Computed values

Formula	Case	Functional	Remark	log10 of the upper limit to the high-pressure-limit rate constant (s⁻¹) at 200 °C	log10 of the upper limit to the high-pressure-limit rate constant (s⁻¹) at 300 °C	log10 of the upper limit to the high-pressure-limit rate constant (s⁻¹) at 400 °C
gas-phase reaction Hf(NMe2)3(NC4H8) → Hf(NMe2)3 + NC4H8	NC4H8: pyrrolidino	a collision-limit estimate on ωB97M-V//PBE0-D3(BJ)	not checked against measurements	-23.8	-16.2	-10.9
gas-phase reaction SeH(iPr) → SeH + iPr	-	a collision-limit estimate on CCSD(T)//PBE0-D3(BJ)	not checked against measurements	-10.5	-5.6	-2.1
gas-phase reaction WF5(NHMe) → WF5 + NHMe	-	a collision-limit estimate on PBE0-D3(BJ)	not checked against measurements	-14.2	-8.2	-4.1
gas-phase reaction BH(NMe2)2 → BH(NMe2) + NMe2	-	a collision-limit estimate on ωB97M(2)//PBE0-D3(BJ)	not checked against measurements	-32.3	-23.2	-16.8
gas-phase reaction Ag(OEt) → Ag + OEt	-	a collision-limit estimate on CCSD(T)//PBE0-D3(BJ)	not checked against measurements	-4.1	-0.5	2.0
gas-phase reaction IrH(PF3)4 → IrH(PF3)3 + PF3	-	a collision-limit estimate on ωB97M-V//PBE0-D3(BJ)	not checked against measurements	1.8	5.1	7.4
gas-phase reaction Ba(OAc)2 → Ba(OAc) + OAc	-	a collision-limit estimate on ωB97M-V//PBE0-D3(BJ)	not checked against measurements	-40.7	-30.3	-23.1
gas-phase reaction GeMe3(GeH3) → GeMe3 + GeH3	-	a collision-limit estimate on PBE0-D3(BJ)	not checked against measurements	-13.6	-8.0	-4.1